DFT results

Crystal	Space group	System	Method	Result
SiPCl	P1	-	r2SCAN+D3(BJ)	longest Si–neighbour distance in the first coordination sphere 2.140 Å
Co2Ni3Si10	Immm	+0.8% [010] uniaxial strain	GGA-PBEsol	longest Si–neighbour distance in the first coordination sphere 2.738 Å; ⟨ε⊥⟩ -0.283 %
W3GeSi5	Fmm2	-	r²SCAN	longest Si–neighbour distance in the first coordination sphere 2.668 Å
CoNi3GeSi3	Pm	(001)-plane biaxial strain: +2.4%	LDA	longest Si–neighbour distance in the first coordination sphere 2.788 Å; out-of-plane strain ε⊥ for the (001) orientation -2.362 %
silicon(IV) oxide	P1	-	GGA-PBEsol	longest Si–neighbour distance in the first coordination sphere 1.645 Å
Ti3PtSi4	Pm	+0.5% [010] uniaxial strain	GGA-PBE	longest Si–neighbour distance in the first coordination sphere 2.828 Å; ⟨ε⊥⟩ -0.203 %
SnSiO4	P2	(100)-plane biaxial strain: -2.4%	GGA-PBEsol	longest Si–neighbour distance in the first coordination sphere 1.651 Å; out-of-plane strain ε⊥ for the (100) orientation 1.678 %
PtPdSi2	Pmn21	(100)-plane biaxial strain: +2.4%	GGA-PBEsol	longest Si–neighbour distance in the first coordination sphere 2.828 Å; out-of-plane strain ε⊥ for the (100) orientation -3.121 %